alpha-NiMoO4 (C2/m) by r²SCAN+rVV10 -> shear elastic modulus 55 GPa, modulus of elasticity 147 GPa
garnet-type Cd3Sc2Ge3O12 by r²SCAN -> shear elastic modulus 54 GPa, modulus of elasticity 144 GPa
orthorhombic ReRuP (Pnma) by r²SCAN -> shear elastic modulus 143 GPa, modulus of elasticity 370 GPa
zircon-type TiSiO4 by r²SCAN+U -> shear elastic modulus 108 GPa, modulus of elasticity 284 GPa
triclinic CuPt7Sn8Te8 (P1) by r²SCAN+rVV10 -> shear elastic modulus 47 GPa, modulus of elasticity 123 GPa
tetragonal V7Ru5Pd4 (P4mm) by r²SCAN -> shear elastic modulus 65 GPa, modulus of elasticity 177 GPa
orthorhombic VNi3 (Cmcm) by r²SCAN -> shear elastic modulus 96 GPa, modulus of elasticity 254 GPa
alpha-Cs2MoO4 by r²SCAN -> shear elastic modulus 8 GPa, modulus of elasticity 21 GPa
monoclinic SrHf6N4S4 (P2/m) by r²SCAN -> shear elastic modulus 71 GPa, modulus of elasticity 179 GPa
LiZr6Zn7 (R-3) by r²SCAN -> shear elastic modulus 43 GPa, modulus of elasticity 111 GPa
hexagonal Ti3WC4 (P6_3/mmc) by r²SCAN -> shear elastic modulus 218 GPa, modulus of elasticity 525 GPa
monoclinic Nd2IrAg (P2_1/m) by r²SCAN -> shear elastic modulus 21 GPa, modulus of elasticity 57 GPa
tetragonal BeInAlSiP4 (I-4) by r²SCAN -> shear elastic modulus 55 GPa, modulus of elasticity 137 GPa
tetragonal BaLa2Te4 (I-42d) by r²SCAN+rVV10 -> shear elastic modulus 26 GPa, modulus of elasticity 66 GPa
La4Y8Ni8Cu4Si20SeS3 (Pmm2) by r²SCAN -> shear elastic modulus 64 GPa, modulus of elasticity 160 GPa
Hf4Ta4GeSi8As3SeS3 (P4mm) by r²SCAN -> shear elastic modulus 94 GPa, modulus of elasticity 231 GPa